Calculated properties

formula  symmetry  method  result
scandium rhodium plutonium oxide (Sc2RhPuO8)  Cmmm, #65  r²SCAN+U  principal component of the electric field gradient at the scandium site -2.11 ×10²¹ V/m²; (Vxx − Vyy)/Vzz at the Sc site 0.71; absolute value of the nuclear quadrupole coupling constant of scandium 11.2 MHz; highest nuclear quadrupole resonance frequency of scandium 2.28 MHz; principal component of the electric field gradient at the rhodium site 14.1 ×10²¹ V/m²; (Vxx − Vyy)/Vzz at the Rh site 0.28
Sc2ZnC  P63/mmc  r2SCAN meta-GGA  3d-projected local density of states at the Fermi level per eV per scandium atom 0.46; 3d-projected local density of states at the Fermi level per eV per zinc atom 0.005; 2p-projected local density of states at the Fermi level per eV per carbon atom 0.040
calcium yttrium copper silicide (CaYCu4Si4)  P4/mmm, #123  r2SCAN meta-GGA  principal component of the electric field gradient at the copper site -0.92 ×10²¹ V/m²; (Vxx − Vyy)/Vzz at the Cu site 0.44; absolute value of the nuclear quadrupole coupling constant of copper 4.87 MHz; highest nuclear quadrupole resonance frequency of copper 2.51 MHz
titanium gold nitride (Ti2AuN)  Cmcm, #63  r2SCAN meta-GGA  average Bader volume of Ti 9.7 Å3; average Bader volume of Au 22.3 Å3; average Bader volume of N 11.4 Å3
gold niobium vanadium sulfide (Au2NbVS4)  P-6m2, #187  HSE06 hybrid DFT  computed energy gap 0.4 eV
cesium zinc scandium selenide (CsZnScSe3)  Cmcm, #63  r²SCAN+rVV10 shifted to the HSE06 gap  refractive index in the long-wavelength limit 2.39; ε_inf 5.70; index of refraction at 589 nm 2.57; birefringence Δn at long wavelengths 0.162; birefringence Δn at 589 nm 0.245; energy at which direct absorption first reaches 1 per micrometre 2.68 eV
ZrGeSeS3  Cmc21  r²SCAN+rVV10  formation energy -1.0 eV per atom
MgHfIrPt intermetallic  I-4m2, #119  r2SCAN meta-GGA  nearest-neighbour Hf–Ir distance 2.79 angstrom; nearest-neighbour Mg–Ir distance 2.79 angstrom; nearest-neighbour Mg–Pt distance 2.79 angstrom
copper chromium fluoride (Cu2CrF6)  Pnnm, #58  r²SCAN+U  modulus of rigidity 18.6 GPa; Young's modulus 49.4 GPa; Poisson's ratio 0.33; ρ_calc 4.26 g/cc; B 38.4 GPa; universal anisotropy factor AU 1.6
Zr2TiNiPd3As4  Pm, #6  r2SCAN meta-GGA  average net Bader charge per Zr atom 1.69 e; average net Bader charge per Ti atom 1.43 e; average net Bader charge per Ni atom -0.13 e; average net Bader charge per Pd atom -0.43 e; average net Bader charge per As atom -0.85 e
cobalt nickel germanide (Co2Ni8Ge)  C2/m, #12  r2SCAN meta-GGA  ρλ along the worst axis 10.6 ×10⁻¹⁶ Ω m²; charge-current spin polarization Pj 73 %
strontium tin phosphide (Sr7SnP6)  Ibam, #72  r²SCAN+rVV10  dE_g/dP 6.9 meV/GPa; computed hydrostatic deformation potential of the gap (dE_g/dlnV) -0.29 eV; computed dE_g^dir/d ln V -0.34 eV; B 41.4 GPa
cerium europium aluminum oxide (CeEuAl2O6)  Imm2, #44  r2SCAN meta-GGA  ρλ along the worst axis 82.1 ×10⁻¹⁶ Ω m²; charge-current spin polarization Pj 93 %
yttrium nickel silicide (Y3Ni7Si2)  R-3m, #166  r2SCAN meta-GGA  electron occupation of the 4d subshell per yttrium atom 2.3; DOS-weighted average of E − EF over occupied Y 4d states -2.58 eV; electron occupation of the 3d subshell per nickel atom 8.8; DOS-weighted average of E − EF over occupied Ni 3d states -2.17 eV; electron occupation of the 3p subshell per silicon atom 3.0; DOS-weighted average of E − EF over occupied Si 3p states -4.37 eV
KAgBiCl6  C2  r²SCAN+rVV10  CBM effective mass 13.00 mₑ
Y8GeAs3Te3  R-3m  r²SCAN+rVV10  lightness (L*) 59; a* coordinate in CIELAB color space 5; colour coordinate b* -6; CIE 1976 a,b chroma 8